formula  symmetry  method  result
CoFe4  C2/m, #12  r2SCAN  volumetric mass density 8.14 g/cm3; signed distance to the hull of all other phases (positive above) 8 meV atom⁻¹; E_coh 4.78 eV atom⁻¹; total DOS at the Fermi energy 0.48 per eV per atom
Pd5Mn(0001) surface  P-62m, #189  r2SCAN  *CO adsorption energy ΔE from r2SCAN -2.129 eV